Computed values

compound; space group; experiment; theory; remark; E_f [eV per atom]
rhombohedral NbV2C2; R-3m, no. 166; -; GGA-PBEsol; -; -0.56
tetragonal SrPtZn; P4/nmm, no. 129; -; r²SCAN; -; -0.75
TiV2C2; Immm; -; r²SCAN+D3(BJ); -; -0.78
tetragonal Na2InPS4; I-42m, no. 121; -; HSE; doubtful: it includes the strain energy of another functional's geometry; -0.74
tetragonal CaAuZn2Ge; I4mm, no. 107; -; PET-OMat-S (machine-learned potential); -; -0.47
hexagonal VN (vanadium nitride); P-62m, no. 189; VN (B1, Fm-3m): formation enthalpy -217.3 kJ/mol; LDA; -; -1.43
monoclinic Y3Sc2InN6; P2/m, no. 10; -; GGA-PBEsol; -; -1.51
triclinic ordered WSe0.5STe0.5; P1, no. 1; -; LDA; doubtful: it includes the strain energy of another functional's geometry; -0.65
tetragonal ScCuAl2; P4/mmm, no. 123; -; AM05; -; -0.36
CsSrI3; Cmcm; -; r²SCAN; -; -2.06
Cu2CdTiS2Se2; C2; -; r²SCAN+rVV10+SOC; -; -0.79
InGaAs2; Pmc21; -; LDA; -; -0.25
tetragonal W3Ge; P4/mmm, no. 123; -; PET-OMAD-S (machine-learned potential); -; 0.35
phi-AgIn2; I4/mcm; -; GGA-PBEsol; -; -0.06
rhombohedral Ba8Ni3Pt; R-3m, no. 166; -; HSE; -; -0.16
tetragonal NbRh2Zn; P4/mmm, no. 123; -; GGA-PBEsol; -; -0.45